* Al7N3Sb4 [R3, No. 146]: HSE06 calculated VBM–CBM gap 1.26 eV
* MgCdCu2O4 [R3m]: PBEsol magnetic moment per atom 0.14 μB per atom
* VSb4 [C2/c]: PBEsol calculated VBM–CBM gap 0.00 eV
* AgSn2 [Fm-3m, No. 225], +0.8% biaxial strain in the (111) plane: PBEsol calculated VBM–CBM gap 0.00 eV